DFT results

orthorhombic TlNbSe$_3$ (thallium niobium selenide) (space group P2$_1$2$_1$2$_1$) by hybrid DFT (HSE06) => theoretical lowest direct bandgap 0.66 eV
monoclinic Ca$_2$MgTe$_3$ (calcium magnesium telluride) (space group P2/m) by r²SCAN+rVV10 => volume per atom 32 Å3/atom
hexagonal Zr$_3$BeB$_5$ (zirconium beryllium boride) (space group P$\bar{6}$m2), (10$\bar{1}$3) face by DFT (r2SCAN) => surface energy 2.8 J/m^2
(110)-oriented cubic Mn-Au compound MnAu$_3$ surface (space group Pm$\bar{3}$m) by DFT (r2SCAN) => electron work function 4.8 eV
hexagonal Cu$_3$Ta$_7$O$_{19}$ (copper tantalum oxide) (space group P6$_3$/m) by hybrid DFT (HSE06) => theoretical lowest direct bandgap 2.63 eV
tetragonal Ba$_2$MnO$_4$ (barium manganese oxide) (space group I4/mmm) by r²SCAN+U (remark: without scattering by spins) => lattice thermal conductivity along the a axis at 300 K from the Boltzmann transport equation with r2SCAN+U 7.44 W/m-K, r2SCAN+U phonon thermal conductivity in the b direction at 300 K from the Boltzmann transport equation 7.44 W/m-K, κ$_L$ along c at 300 K (r2SCAN+U, phonon BTE) 2.98 W/m-K, r2SCAN+U Boltzmann-transport lattice thermal conductivity κ$_l$ along the highest-κ direction at 300 K 7.44 W/m-K, κ$_l$,avg (300 K, isotopically pure, BTE, r²SCAN+U) 5.96 W/m-K
tetragonal LiCa$_2$SbO (space group P4/mmm) by DFT (r2SCAN) => optical dielectric constant calculated with r2SCAN 7.79
Zn5Te4Se (space group P3m1) by DD-r²SCANH with spin-orbit coupling => lowest direct band-to-band transition energy minus band gap in DD-r2SCANH 0.00 eV
Cs2MgHg2Te4 (space group I222) by r²SCAN+rVV10 => shear modulus 10 GPa, elastic modulus 26 GPa
hexagonal antiperovskite Ba$_3$BiN by DFT (r2SCAN) => heat of formation -1.0 eV per atom
TlNi2O4 (space group Fd-3m), (100) surface by DFT (r2SCAN) => surface energy 0.8 J/m^2
RbKTa2O6 (space group Fm-3m) by DFT (PBEsol) => volume per atom 13 Å3/atom